Calculated properties

Within DFT (r2SCAN), Sc2B3 (I4/mmm) is found to have an E_f of -0.2 eV atom⁻¹.